Computed values

Formula, Symmetry, Method, Electron effective mass m* [m₀]
TiPbF₆, Fm3̄m, HSEsol, 3.24